{"formula": "In₂SeTe₂", "sg": "No. 9", "case": "at 600 K", "xc": "r2SCAN+rVV10", "frequency below which heat is carried in 100 nm grains (50%) [cm-1]": 25, "frequency below which heat is carried in 100 nm grains (90%) [cm-1]": 48}
{"formula": "Ga₂S₄Sr", "sg": "No. 97", "case": "at 600 K", "xc": "r²SCAN", "frequency below which heat is carried in 100 nm grains (50%) [cm-1]": 81, "frequency below which heat is carried in 100 nm grains (90%) [cm-1]": 163}
{"formula": "MnS₁₄Sn₂Y₆", "sg": "No. 143", "case": "at 300 K", "xc": "r²SCAN", "frequency below which heat is carried in 100 nm grains (50%) [cm-1]": 40, "frequency below which heat is carried in 100 nm grains (90%) [cm-1]": 126}
{"formula": "CaHfO₆W", "sg": "No. 163", "case": "at 300 K", "xc": "r²SCAN", "frequency below which heat is carried in 100 nm grains (50%) [cm-1]": 80, "frequency below which heat is carried in 100 nm grains (90%) [cm-1]": 221}
{"formula": "AlCr₄CuSe₈", "sg": "No. 216", "case": "at 300 K", "xc": "r²SCAN", "frequency below which heat is carried in 100 nm grains (50%) [cm-1]": 59, "frequency below which heat is carried in 100 nm grains (90%) [cm-1]": 127}
{"formula": "AgCrMnS₄", "sg": "No. 74", "case": "at 300 K", "xc": "r²SCAN", "frequency below which heat is carried in 100 nm grains (50%) [cm-1]": 64, "frequency below which heat is carried in 100 nm grains (90%) [cm-1]": 187}
{"formula": "h-BN", "sg": "P63/mmc", "case": "at 300 K", "xc": "r2SCAN+rVV10", "frequency below which heat is carried in 100 nm grains (50%) [cm-1]": 319, "frequency below which heat is carried in 100 nm grains (90%) [cm-1]": 750}
{"formula": "YInTeO6", "sg": "P-31c", "case": "at 600 K", "xc": "r²SCAN", "frequency below which heat is carried in 100 nm grains (50%) [cm-1]": 73, "frequency below which heat is carried in 100 nm grains (90%) [cm-1]": 204}
{"formula": "Mn₃SbTe₃", "sg": "No. 176", "case": "at 300 K", "xc": "r2SCAN+rVV10", "frequency below which heat is carried in 100 nm grains (50%) [cm-1]": 38, "frequency below which heat is carried in 100 nm grains (90%) [cm-1]": 72}
{"formula": "EuMo₂O₈Tl", "sg": "No. 126", "case": "at 300 K", "xc": "r²SCAN", "frequency below which heat is carried in 100 nm grains (50%) [cm-1]": 93, "frequency below which heat is carried in 100 nm grains (90%) [cm-1]": 327}
{"formula": "BiLuO₄", "sg": "No. 15", "case": "at 600 K", "xc": "r²SCAN", "frequency below which heat is carried in 100 nm grains (50%) [cm-1]": 70, "frequency below which heat is carried in 100 nm grains (90%) [cm-1]": 358}
{"formula": "F₁₅ScZr₃", "sg": "No. 167", "case": "at 300 K", "xc": "r²SCAN", "frequency below which heat is carried in 100 nm grains (50%) [cm-1]": 86, "frequency below which heat is carried in 100 nm grains (90%) [cm-1]": 242}